Q: What does r2SCAN+rVV10 give for tetrakis(dimethylamido)hafnium adsorbed on a full inhibitor layer of bis(dimethylamino)dimethylsilane (bound by SiMe2(NMe2)2 → SiC6H17N2* + ½ H2; 1.9 per nm²) on clean Ru(0001) surface (1.57 nm² surface unit cell) (remark: not checked against measurements)?
A: The molecular adsorption energy (negative if bound) is -0.74 eV.

Task: estimate the DD-r2SCAN result for Al on Si's site next to interstitial F in diamond cubic Si (Fd-3m) (in its lowest form at each charge).
Answer: lowest principal value of the elastic dipole (positive if it expands the crystal) (charge 0) 7.6 eV, middle principal value of the elastic dipole (positive if it expands the crystal) (charge 0) 7.6 eV and highest principal value of the elastic dipole (positive if it expands the crystal) (charge 0) 16.9 eV

Task: estimate the rev-vdW-DF2 result for W in place of one Si atom 0.3 Å below the Si-terminated C49-TiSi2(021) surface (axes a < c < b) (remark: this method missed its lab check on pure metals; the real surface would probably be partly covered by its own adatoms).
Answer: substitution energy (W taken from solid W, Si returned to solid Si) 2.66 eV and segregation energy (from the like site 5.1 Å deep, negative if this site is favored) 0.07 eV

Q: What does HSE06 on r2SCAN+rVV10 geometries give for Sn-alloyed anatase TiO2 with 2 Sn on the Ti sublattice per 8 formula units (SG C2/m, 1 SQS cell, unstressed) (remark: not checked against measurements)?
A: The computed band gap is 3.83 eV.